PbCdS2 (P3m1, no. 156) by PW91 -> calculated band-gap energy 1.2 eV
PbSn3O4 (Cm) by HSE06@PBE -> calculated band-gap energy 2.1 eV
SiPSe3 (P2_1/c, no. 14) by HSE06@PBE -> calculated band-gap energy 2.1 eV
ordered Hf0.5Ti0.5NbCN (P3m1, no. 156), under uniaxial strain of +2% in the [11-20] direction, other dimensions fixed by r2SCAN -> calculated band-gap energy 0.0 eV
In2GeSiO7 (Cm, no. 8), (001)-plane biaxial strain: +1.5% by HSE06@PBE -> calculated band-gap energy 4.1 eV
anhydrite (CaSO4), uniaxial [100] strain of +0.8% by HSE06@PBE -> calculated band-gap energy 8.1 eV
ordered AlSe0.75S0.25 (P3m1, no. 156), (0001)-plane biaxial strain: +1.6% by LDA (VWN) -> calculated band-gap energy 1.0 eV
zinc-blende ZnSe by GW (G0W0@PBE) -> calculated band-gap energy 2.1 eV [expt.: band gap = 2.7 eV (p-type)]